r²SCAN+rVV10 predicts that Mg dopant on the Hf site at the 180° (010) domain wall in orthorhombic Pca2_1 Hf0.5Zr0.5O2 (with the tetragonal pattern reversed and the polar layers in register, which is locally Pbca, cations ordered in planes that alternate along c, charge -2, defect at (0, 0, 0) of the non-polar parent's cell, one defect per 53 Å² of wall, wall moving with oxygen crossing the cation plane) (remark: not checked against measurements) has a barrier to domain-wall motion in the defect-free reference, same wall area of 0.743 eV.
DFT (r2SCAN) predicts that P42/nmc tetragonal ZrO2, Al on 12.5% of cation sites, compensating O vacancies on 3.12% of O sites (stress-free, one quasi-random Zr28Al4O62 cell) (remark: not checked against measurements; the tetragonal cell is distorted, and is tetragonal only on average) has a short lattice constant of the pseudocubic cell of 5.059 angstrom, a pseudocubic lattice parameter bpc, with apc ≤ bpc ≤ cpc of 5.088 angstrom and a longest edge of the pseudocubic cell of 5.173 angstrom.
DFT (r2SCAN) gives Ti substituting for Co at the Σ11 (113)[1-10] symmetric tilt grain boundary in fluorite CoSi2 (2.13 solute atoms per nm²) (remark: the solute changed the boundary's structure) a minimum Ti-Si distance of 2.52 angstrom, a minimum Ti-Co distance of 2.69 angstrom, a q_Bader(Ti solute) of 1.38 e and a solute-induced expansion normal to the boundary (relative to the clean boundary) of -0.12 angstrom.
r²SCAN + harmonic transition-state theory predicts that a Si dangling bond (backed by three Si, a centre of the Pb family) near the interface of Si(001)/Si4O5N2 interface (0.9 Å into the Si from interface 1, total charge 0, reaction: Si• + HF → Si-F + H) (remark: one path at one site in one model; a route with other bond changes is lower; the released atom ends up bonded, not free; only H's modes are counted; no tunnelling; not checked against measurements) has a forward kinetic isotope effect, kH/kD, at 125 °C of 4.0, a forward kinetic isotope effect, kH/kD, at 400 °C of 2.3, a hydrogen/deuterium rate ratio of the back reaction at 125 °C of 2.3 and a hydrogen/deuterium rate ratio of the back reaction at 400 °C of 1.8.
hybrid DFT (HSE06) gives NH2 at an sulfur site in freestanding monolayer 2H-MoS2 (remark: a lower bound, as the guest's own compounds aren't counted; not checked against measurements) an E_f (q = 0), Mo-rich, μ_N from N2 gas and μ_H from H2 gas of -0.01 eV and an E_f (q = 0), S-rich, μ_N from N2 gas and μ_H from H2 gas of 1.45 eV.
PBEsol ΔSCF on r²SCAN+rVV10 geometries gives an O atom (bonded to C, and to Si of the surface) of intact adsorbed acetone on amorphous SiO2 after drying, with 1.4 free OH/nm² and exposed, strained Si centers (coverage 0.69 per nm²) (remark: not checked against measurements; one small patch, and a learned potential made the glass; the surface is metastable, as it has a lower form; at best metastable, as a reacted form is lower; less sure, as electrons probably drifted into a level that the hole pulls down) a core-level O 1s binding-energy shift (relative to O bonded to C in gaseous acetone) of 2.43 eV.
ωB97M-V//PBE0-D3(BJ) gives the gas-phase reaction SnHI3 → SnHI2 + I a bond dissociation enthalpy at 298 K of 230.1 kJ mol⁻¹, a ΔrG (298 K, 1 bar) of 186 kJ mol⁻¹, a ΔrG (500 K, 1 bar) of 155 kJ mol⁻¹ and a ΔrG (700 K, 1 bar) of 124 kJ mol⁻¹.
CCSD(T)//ωB97X-D3(BJ) gives the gas-phase dissociative electron attachment e⁻ + GaCl(OEt) → Ga(OEt) + Cl⁻ (remark: not checked against measurements) a thermodynamic threshold energy at 0 K of -1.43 eV.
DD-PBE0 gives an O-O dimer formed by self-trapped holes (peroxide, defect charge +2) in an amorphous oxide with cation ratio In:Ga:Zn = 4:1:1 (on atoms within a few Å of an O site at the top of the valence band, originally bonded to Ga at 1.83 Å, Zn at 1.94 Å, Zn at 2.10 Å, In at 2.17 Å) (remark: a learned potential made the glass; not checked against measurements, and a related check on crystals missed; a single hole may be bound too weakly; one site in one model; includes a lasting rearrangement of the glass; a lower form of another sort isn't counted) an effective correlation energy U_eff of -1.07 eV.
r²SCAN+rVV10 predicts that Sn-doped polar orthorhombic HfO2 (Pca2₁) with Sn on 6.25% of cation sites ((111) film at 0% biaxial strain, one quasi-random Hf30Sn2O64 cell, single domain, axis 1 the long one and 3 along the polarization as counted from fluorite) (remark: not checked against measurements) has a stiffness matrix element C11 of 381 GPa, a stiffness matrix element C22 of 413 GPa, a stiffness matrix element C33 of 401 GPa, a stiffness matrix element C23 of 130 GPa, a stiffness matrix element C13 of 105 GPa and a stiffness matrix element C12 of 147 GPa.
RPBE + Boltzmann transport predicts that vanadium aluminum carbide MAX phase in P63/mmc, hexagonal (remark: the same calculation in r2SCAN missed its lab check) has an a-axis phonon-limited resistivity at 373 K of 19.5 μΩ cm, a c-axis phonon-limited resistivity at 373 K of 72.9 μΩ cm and an orientationally averaged phonon-limited resistivity at 373 K of 25.8 μΩ cm.
RPBE//rev-vdW-DF2 gives the reaction Ru(acac)* + H* → Ru* + Hacac* on Al-terminated RuAl(100) (Hacac: acetylacetone (enol), acac: acetylacetonate) (remark: the barrier may be far too high, as the path may not begin at the reactant's lowest pose; only an estimate, as no saddle converged) an activation energy relative to the separately adsorbed reactants of 1.73 eV.
harmonic transition-state theory on optB88-vdW//rev-vdW-DF2 gives the reaction Al(acac)(CH3)* → Al(acac)* + CH3* on Al-terminated θ-CuAl2(001) precovered with 10.9 O per nm² (1.46 nm² cell, acac: acetylacetonate) (remark: the same calculation in rev-vdW-DF2 missed its lab check on clean surfaces' barriers; the surface itself rearranges; the layer rearranges into a lower form than its reference; the layer has a lower arrangement that the search missed; the barrier may be too high, as the path starts above the reactants' lowest state; counts from the reactant's rearranged layer; the top may be too high, as its layer is in a higher form than the reactant's; may include a further rebuilding of the surface; the path may rise further; only an estimate, as no saddle converged) a base-10 logarithm of the forward reaction rate constant in s⁻¹ at 200 °C of -10.7, a base-10 logarithm of the forward reaction rate constant in s⁻¹ at 300 °C of -7.2 and a base-10 logarithm of the forward reaction rate constant in s⁻¹ at 400 °C of -4.7.
r²SCAN on r²SCAN+rVV10 geometries predicts that a C atom (in C3H9Si; bonded to 3 H and Si) of reacted SiMe3Cl (split into C3H9Si (on W) and Cl (on W)) on bare W(110) surface (coverage 0.88 per nm²) (remark: other products may be lower) has a ground-state Bader charge of C of -0.74 e, a QTAIM charge of C in the presence of the core hole, including the hole's charge of -1.40 e and a number of electrons gained by the adsorbate on core-hole formation from Bader analysis, which overestimates the charge transfer of 0.59.
HSE06 on r²SCAN geometries predicts that an O atom (bonded to 1 In, 1 Ga and 1 Zn; 3.32 Å from the defect) at interstitial H (charge -1; as a hydroxyl; nearest metals Ga at 2.4 Å, In at 2.7 Å, In at 2.9 Å, Zn at 2.9 Å and In at 3.1 Å) in amorphous In-Ga-Zn-O (In:Ga:Zn = 2:1:1) (remark: such values missed their lab check; a learned potential made the glass; the structure isn't a minimum in HSE06; it may ionize in a larger cell; metals trap two of the electrons, and in HSE06 such forms are almost never as stable as charge +1; includes a lasting rearrangement of the glass) has a nuclear quadrupole coupling constant C_Q of ¹⁷O of 5.66 MHz.
r²SCAN+rVV10 predicts that AlCl3 on clean Ta(110) (coverage 0.81 per nm², reacted: split into Al (on Ta) and 3 × Cl (on Ta), 3 Al-Cl bonds opened) has a shortest bond from adsorbate Al to surface Ta of 2.62 angstrom and a shortest bond from adsorbate Cl to surface Ta of 2.52 angstrom.